First-principles data

| crystal | space group | case | functional | computed band gap [eV] |
|---|---|---|---|---|
| Al2CuHf2Ni3 | No. 156 | - | HSE06 | 0.00 |
| Pd4RuSc5(110) | No. 123 | 4.6 Å thick film | HSE03 | 0.00 |
| ClF2Na(10-10) | No. 166 | 8.6 Å thick film | MGGAC | 2.73 |
| ordered Si0.5Ge0.25Sn0.25(100) | No. 10 | film thickness: 20.0 Å, termination: H | LDA | 0.00 |